Calculations on BaSr₄Ca (P4/mmm) with r2SCAN meta-GGA yield a Ba 5p orbital occupancy per atom of 6.0 and an EF-referenced center of mass of the occupied Ba 5p partial DOS of -14.61 eV.